Calculated properties

Co3Ni2Cu2 (R3m), under an applied pressure of 9 GPa by r²SCAN => density of electronic states g(E) within roughly 0.2 eV on either side of the Fermi level 0.750 states/eV per atom, spin polarization P close to the Fermi level -65.16 %, largest single-site spin moment (m_max) 1.864 μB
Hf2FeCo6 (C2/m), ε_biax = +3% in the (010) plane, all other strains zero by PBEsol => net magnetic moment μ 0.9 Bohr magnetons per atom